{"compound": "triclinic Co2P3O10", "space_group": "P-1, triclinic", "method": "r2SCAN+U", "mean Bader charge on cobalt atoms [e]": 1.66, "mean Bader charge on phosphorus atoms [e]": 3.88, "mean Bader charge on oxygen atoms [e]": -1.50}
{"compound": "SrAu3In6", "space_group": "P21/m", "method": "r²SCAN", "mean Bader charge on strontium atoms [e]": 1.37, "mean Bader charge on gold atoms [e]": -1.15, "mean Bader charge on indium atoms [e]": 0.35}
{"compound": "cubic LaScAgIn intermetallic", "space_group": "F-43m, cubic", "method": "r²SCAN", "mean Bader charge on lanthanum atoms [e]": 1.30, "mean Bader charge on scandium atoms [e]": 1.42, "mean Bader charge on silver atoms [e]": -1.17, "mean Bader charge on indium atoms [e]": -1.56}
{"compound": "triclinic C15H11NO3", "space_group": "P-1, triclinic", "method": "r2SCAN+rVV10", "mean Bader charge on carbon atoms [e]": 0.24, "mean Bader charge on hydrogen atoms [e]": 0.13, "mean Bader charge on oxygen atoms [e]": -1.24, "mean Bader charge on nitrogen atoms [e]": -1.28}
{"compound": "monoclinic CsInTe2 (cesium indium telluride)", "space_group": "C2/c, monoclinic", "method": "r2SCAN+rVV10", "mean Bader charge on cesium atoms [e]": 0.79, "mean Bader charge on indium atoms [e]": 0.83, "mean Bader charge on tellurium atoms [e]": -0.81}
{"compound": "monoclinic Na4CoTeO6", "space_group": "P2/c, monoclinic", "method": "r2SCAN+U", "mean Bader charge on sodium atoms [e]": 0.87, "mean Bader charge on cobalt atoms [e]": 1.36, "mean Bader charge on tellurium atoms [e]": 3.32, "mean Bader charge on oxygen atoms [e]": -1.36}
{"compound": "cubic Ti2VMo intermetallic", "space_group": "Fm-3m, cubic", "method": "r²SCAN", "mean Bader charge on titanium atoms [e]": 0.96, "mean Bader charge on vanadium atoms [e]": -0.06, "mean Bader charge on molybdenum atoms [e]": -1.87}
{"compound": "tetragonal TlS", "space_group": "I4/mcm", "method": "r2SCAN+rVV10", "mean Bader charge on thallium atoms [e]": 0.77, "mean Bader charge on sulfur atoms [e]": -0.77}
{"compound": "hexagonal CaRh2Ge (calcium rhodium germanide)", "space_group": "P6_3/mmc, hexagonal", "method": "r²SCAN", "mean Bader charge on calcium atoms [e]": 1.37, "mean Bader charge on rhodium atoms [e]": -0.76, "mean Bader charge on germanium atoms [e]": 0.15}
{"compound": "monoclinic Rb3K2AgF6 (rubidium potassium silver fluoride)", "space_group": "C2/m, monoclinic", "method": "r²SCAN", "mean Bader charge on rubidium atoms [e]": 0.88, "mean Bader charge on potassium atoms [e]": 0.88, "mean Bader charge on silver atoms [e]": 0.73, "mean Bader charge on fluorine atoms [e]": -0.85}
{"compound": "BaYAgS3", "space_group": "C2/m", "method": "r2SCAN+rVV10", "mean Bader charge on silver atoms [e]": 0.37, "mean Bader charge on barium atoms [e]": 1.47, "mean Bader charge on yttrium atoms [e]": 2.04, "mean Bader charge on sulfur atoms [e]": -1.29}
{"compound": "monoclinic Rh7Bi4S4 (rhodium bismuth sulfide)", "space_group": "C2/m, monoclinic", "method": "r²SCAN", "mean Bader charge on rhodium atoms [e]": -0.02, "mean Bader charge on bismuth atoms [e]": 0.55, "mean Bader charge on sulfur atoms [e]": -0.52}
{"compound": "ScCoPtIn", "space_group": "F-43m", "method": "r²SCAN", "mean Bader charge on scandium atoms [e]": 1.60, "mean Bader charge on cobalt atoms [e]": -0.27, "mean Bader charge on platinum atoms [e]": -1.68, "mean Bader charge on indium atoms [e]": 0.35}
{"compound": "tetragonal HfCoRh2 intermetallic", "space_group": "P4/mmm, tetragonal", "method": "r²SCAN", "mean Bader charge on hafnium atoms [e]": 1.72, "mean Bader charge on cobalt atoms [e]": 0.10, "mean Bader charge on rhodium atoms [e]": -0.91}
{"compound": "tetragonal Ag4SeF3", "space_group": "I4/mmm, tetragonal", "method": "r²SCAN", "mean Bader charge on silver atoms [e]": 0.68, "mean Bader charge on selenium atoms [e]": -0.45, "mean Bader charge on fluorine atoms [e]": -0.76}
{"compound": "orthorhombic SrFe5P3 (strontium iron phosphide)", "space_group": "Cmcm, orthorhombic", "method": "r²SCAN", "mean Bader charge on strontium atoms [e]": 1.37, "mean Bader charge on iron atoms [e]": 0.40, "mean Bader charge on phosphorus atoms [e]": -1.12}